Task: estimate the RPBE on rescaled rev-vdW-DF2 geometries result for Cu_Co in CoSi(100) (Co/Si-terminated, site depth 0.1 Å) (remark: the same calculation in rev-vdW-DF2 missed its lab check on pure metals).
Answer: segregation energy (from the like site 4.3 Å deep, negative if this site is favored) -0.89 eV

Task: estimate the HSE06 on r2SCAN geometries result for an O atom (of a hydroxyl; neighbours In at 2.10 Å (which has 6 O), In at 2.13 Å (5 O); H at 0.977 Å; 0.98 Å from the defect) at an O vacancy holding two H (charge +2; as one H on metal and a hydroxyl; the missing O was bonded to 3 Zn; nearest metals Zn at 1.8 Å, Zn at 2.2 Å, Zn at 2.5 Å, Zn at 3.2 Å and In at 3.7 Å) in amorphous InGaZnO4 (cooled at 270 K/ps) (remark: such values missed their lab check; a learned potential made the glass; the sign means little, as η is near 1).
Answer: quadrupole coupling C_Q of ¹⁷O 6.23 MHz and field-gradient asymmetry η 0.88

Task: estimate the DFT (r2SCAN) result for an In atom (bonded to 4 O; to 5 O without the defect; 2.28 Å from the defect) at an O vacancy (charge 0; the missing O was bonded to 2 In and 2 Zn; nearest metals In at 1.6 Å, Zn at 1.8 Å, Zn at 2.1 Å, In at 2.3 Å and Ga at 3.7 Å) in amorphous indium gallium zinc oxide with an atomic ratio of In:Ga:Zn = 5:1:6 (remark: not checked against measurements; a learned potential made the glass; with the core hole its sign may differ).
Answer: initial-state In 1s binding-energy shift (relative to its element's mean in the defect-free film) -0.01 eV and initial-state In 1s binding-energy shift (relative to the same atom without the defect) 0.41 eV

Q: What does PBEsol (partly with r2SCAN force constants) + T-matrix and Boltzmann transport give for a substitutional W impurity at the Hf site (W(Hf)) in monoclinic HfO2 (defect charge +2, concentration 1e20 cm⁻³, carrier-phonon scattering not included) (remark: the same calculation in r2SCAN missed its lab check on dopants that give free carriers; the change in the bonds probably reaches beyond the atoms calculated; the host's anharmonic force constants fit less well than usual)?
A: The mean phonon-defect scattering rate from the mass change alone (1.5 THz) is 0.0013 ns⁻¹, the mean phonon-defect scattering rate from the mass change alone (2 THz) is 0.0051 ns⁻¹, the mean phonon-defect scattering rate from the mass change alone (3 THz) is 0.045 ns⁻¹, the mean phonon-defect scattering rate from the mass change alone (4 THz) is 0.13 ns⁻¹, the mean phonon-defect scattering rate from the mass change alone (6 THz) is 0.16 ns⁻¹ and the mean phonon-defect scattering rate from the mass change alone (8 THz) is 0.032 ns⁻¹.